Compound; Symmetry; System; Method; Remark; Result
Sc5Al2N7; R-3m; +1.5% (0001) biaxial strain, out-of-plane dimension fixed; PBEsol; -; "strain energy per atom 8.001 meV atom⁻¹; average in-plane stress (tensile positive) 8.008 GPa"
W2S3Te; P3m1; -1% axial strain in the [11-20] direction; vdW-DF2; -; "strain energy per atom 1.090 meV atom⁻¹; uniaxial stress (+ tensile, − compressive) -1.561 GPa"
InGaNAs; R3m; -3% (0001) biaxial strain, out-of-plane dimension fixed; LDA; -; "strain energy per atom 21.96 meV atom⁻¹; average in-plane stress (tensile positive) -6.666 GPa"
Ba2Ag2SeTeF2; P4mm; -1.5% biaxial strain in the (100) plane; optB88-vdW; -; "strain energy per atom 2.985 meV atom⁻¹; average in-plane stress (tensile positive) -1.359 GPa"
CsMg4PAs2; P4/mmm; +2% (100) biaxial strain, out-of-plane dimension fixed; PBEsol; -; "strain energy per atom 4.463 meV atom⁻¹; average in-plane stress (tensile positive) 1.331 GPa"
LiAg3I4; I-42m; +3% (001) biaxial strain, out-of-plane dimension fixed; r²SCAN; -; "strain energy per atom 8.939 meV atom⁻¹; average in-plane stress (tensile positive) 1.280 GPa"
Ge3Si; Pmma; ε_biax = -1.5% in the (010) plane; rVV10; -; "strain energy per atom 4.773 meV atom⁻¹; average in-plane stress (tensile positive) -2.313 GPa"
In3GaPSb3; Pm; +4.5% shear strain between [001] and [010]; LDA; -; "strain energy per atom 5.196 meV atom⁻¹; shear stress σs 1.234 GPa"
Bi3SbS4Br4; P1; ε_biax = +1.2% in the (100) plane; SevenNet-0+D3(BJ) (machine-learned potential); -; "strain energy per atom 1.057 meV atom⁻¹; average in-plane stress (tensile positive) 0.508 GPa"
Ag2CdSiSe4; I-42m; +1% axial strain in the [001] direction; SevenNet-l3i5+D3(BJ) (machine-learned potential); -; "strain energy per atom 0.189 meV atom⁻¹; uniaxial stress (+ tensile, − compressive) 0.247 GPa"
AgAl4; R-3m; -1% axial strain in the [11-20] direction; EAM (force field); -; "strain energy per atom 0.451 meV atom⁻¹; uniaxial stress (+ tensile, − compressive) -0.893 GPa"
In4P3As; P3m1; +2.4% axial strain in the [0001] direction; PET-MAD-S 1.6 (machine-learned potential); -; "strain energy per atom 4.970 meV atom⁻¹; uniaxial stress (+ tensile, − compressive) 2.551 GPa"
In2TiF6; C2/m; under +3% shear between [001] and [010]; r²SCAN; doubtful: it relaxed to a cell whose proportions differ from the given one's by over 8%; "strain energy per atom 0.174 meV atom⁻¹; shear stress σs 0.107 GPa"
alpha-quartz GeO2; P3121; +3% biaxial strain in the (0001) plane; SG4; -; "strain energy per atom 3.946 meV atom⁻¹; average in-plane stress (tensile positive) 1.800 GPa"
RbPtO6Cl; P312; -0.5% axial strain in the [0001] direction; SevenNet-0 (machine-learned potential); -; "strain energy per atom 0.070 meV atom⁻¹; uniaxial stress (+ tensile, − compressive) -0.286 GPa"
BiTlF6; R-3; ε_biax = +2.4% in the (10-10) plane; PBEsol; -; "strain energy per atom 2.025 meV atom⁻¹; average in-plane stress (tensile positive) 0.763 GPa"
AlB2N3; Cmc2_1; ε_biax = +2% in the (001) plane; PET-OMat-S (machine-learned potential); -; "strain energy per atom 12.41 meV atom⁻¹; average in-plane stress (tensile positive) 13.13 GPa"
post-perovskite MgGeO3; Cmcm; ε_biax = -0.5% in the (100) plane; CHGNet 0.3.0 (machine-learned potential); -; "strain energy per atom 0.507 meV atom⁻¹; average in-plane stress (tensile positive) -1.712 GPa"
WCo3Al2; P4/mmm; ε_biax = -1.5% in the (001) plane; PET-OMat-S (machine-learned potential); -; "strain energy per atom 5.914 meV atom⁻¹; average in-plane stress (tensile positive) -5.320 GPa"
Mg2CdZnO4; Cm; ε_biax = +1% in the (001) plane; MACE-MPA-0+D3(BJ) (machine-learned potential); -; "strain energy per atom 1.061 meV atom⁻¹; average in-plane stress (tensile positive) 1.301 GPa"
Ba3SrO4; Pm-3m; under +1.5% shear between [110] and [001]; CHGNet 0.3.0 (machine-learned potential); -; "strain energy per atom 0.405 meV atom⁻¹; shear stress σs 0.406 GPa"
YInAl2N4; I-4; +3% biaxial strain in the (001) plane; PBEsol; -; "strain energy per atom 6.856 meV atom⁻¹; average in-plane stress (tensile positive) 2.486 GPa"
cubic HgTe; F-43m; uniaxial [111] strain of +2%, laterally clamped; r²SCAN; -; "strain energy per atom 2.912 meV atom⁻¹; uniaxial stress (+ tensile, − compressive) 1.303 GPa"
L12 FePd3; Pm-3m; ε_biax = +4.5% in the (110) plane; MEAM (force field); -; "strain energy per atom 40.51 meV atom⁻¹; average in-plane stress (tensile positive) 9.708 GPa"
alpha-cristobalite SiO2; P41212; +3% uniaxial strain along [001]; BKS (force field); -; "strain energy per atom 1.575 meV atom⁻¹; uniaxial stress (+ tensile, − compressive) 1.246 GPa"
tetragonal SrHfO3; -; ε_biax = +1.5% in the (110) plane; PBEsol; -; "strain energy per atom 7.199 meV atom⁻¹; average in-plane stress (tensile positive) 5.543 GPa"
Ru2Co2Ni; P2/m; -1% biaxial strain in the (001) plane; HSE06; doubtful; "strain energy per atom 6.407 meV atom⁻¹; average in-plane stress (tensile positive) -3.032 GPa"
InAlPAs; Pmm2; +1.5% uniaxial strain along [001]; GFN1-xTB (tight binding); -; "strain energy per atom 0.617 meV atom⁻¹; uniaxial stress (+ tensile, − compressive) 0.575 GPa"
LaAgOSe; P4/nmm; +2% axial strain in the [001] direction; PBEsol; -; "strain energy per atom 1.402 meV atom⁻¹; uniaxial stress (+ tensile, − compressive) 1.184 GPa"
2H-Si; -; ε_biax = +1% in the (11-20) plane; PET-OMAD-S (machine-learned potential); -; "strain energy per atom 2.352 meV atom⁻¹; average in-plane stress (tensile positive) 1.842 GPa"
kesterite Cu2ZnSnSe4; I-4; +1.5% shear strain between [110] and [001]; PBEsol; -; "strain energy per atom 0.555 meV atom⁻¹; shear stress σs 0.531 GPa"
AlGe2Sb; I-42d; +0.8% biaxial strain in the (001) plane; MS1; -; "strain energy per atom 1.091 meV atom⁻¹; average in-plane stress (tensile positive) 0.847 GPa"